First-principles data

1. InGaZnO₄ (amorphous, low density, 5.53 g/cm³), O atom (bonded to 1 In, 1 Ga and 1 Zn; 3.79 Å from the defect) at an O vacancy holding one H (charge +1; as H on metal; the missing O was bonded to 1 In, 1 Ga and 1 Zn; nearest metals Zn at 1.9 Å, In at 2.1 Å, Ga at 2.7 Å, Zn at 3.4 Å and Zn at 3.4 Å): r²SCAN (remark: such values missed their lab check; a learned potential made the glass; includes a lasting rearrangement of the glass; the sign means little, as η is near 1) quadrupole coupling C_Q of ¹⁷O 4.43 MHz, field-gradient asymmetry η 1